Computed values

rhombohedral Ge3C (R3m), -0.75% uniaxial strain along [11-20] by PBEsol => EPC constant λ 0.329, electron MFP at room temperature 7.659 nm
Hf2N2S (P-3m1) by PBEsol => calculated direct band gap 1.913 eV
monoclinic ordered Cd0.25Hg0.75S0.25Se0.25Te0.5 (Cm) by HSE06 (remark: doubtful: it includes the strain energy of another functional's geometry) => ΔH_mix relative to Cd4SSeTe2 (P-42m) and Hg4SSeTe2 (P-42m) 6.458 meV per atom
hexagonal YPdP (P63/mmc), +1% biaxial strain in the (0001) plane by HISS => calculated VBM–CBM gap 0.00 eV